DFT (PBE) predicts that SnVS4 (P2/m) (remark: doubtful: it includes the strain energy of another functional's geometry) has a formation energy of -0.50 eV per atom.

DFT (PBE) predicts that ordered Sn0.125Si0.875C (R3m) (under uniaxial strain of -0.5% in the [0001] direction) has a mean transverse strain of 0.053 %.

DFT (PBEsol) gives Ta2NbC3 (P-62c) a calculated band gap of 0.00 eV.

WC predicts that ordered Mg0.5Zn0.5O (P-4m2) (+0.5% equibiaxial strain in (001)) has an energy relative to the unstrained cell of 0.093 meV/atom and a mean in-plane stress, positive in tension of 0.483 GPa.